First-principles data

RhV [Cmmm], uniaxial strain ∥ [001]: +1.6%, transverse dimensions constant | hybrid DFT (HSE06) | density of states within about 0.2 eV of the Fermi level 0.215 states/eV per atom | mean Fermi velocity 4.380 10⁵ m/s | energy relative to the unstrained cell 4.374 meV/atom | uniaxial stress, positive in tension 6.569 GPa
CsO3RbSn2 [R-3m], -0.8% isotropic strain within the (10-10) plane | hybrid DFT (HSE06) | calculated band gap 1.79 eV
Li6AgAuO2 [P-6m2] | LAK | hole mass (harmonic mean over directions) 0.189 m_e
P4TaV2W [Fmm2] | r2SCAN+SOC | formation energy -0.80 eV per atom
MgPtSc [Cmcm], -3% isotropic strain within the (001) plane | DFT-LDA | density of states within about 0.2 eV of the Fermi level 0.637 states/eV per atom
S2Se4Sn2Ti [P-3m1], -1.5% isotropic strain within the (0001) plane | rVV10 | volume 24.2 Å³ per atom
SrCuBi [I41md] | r2SCAN+D3(BJ) | formation energy -0.57 eV per atom
GeNi7 [Fm-3m], +1.2% isotropic strain within the (001) plane | optB88-vdW | magnetic moment 0.31 μB per atom